Simulation summary

substitutional In on an Hf site near the amorphous HfO2/amorphous In3GaZn2O8 interface, 5.7 Å into the amorphous HfO2 from interface 1, at a site bonded to 6 O by HISS (remark: one site in one model; the glass itself may hold the carrier; the same calculation in HSE06 missed its lab check) => thermodynamic transition level ε(0/-1) relative to the valence band maximum of amorphous In3GaZn2O8 0.24 eV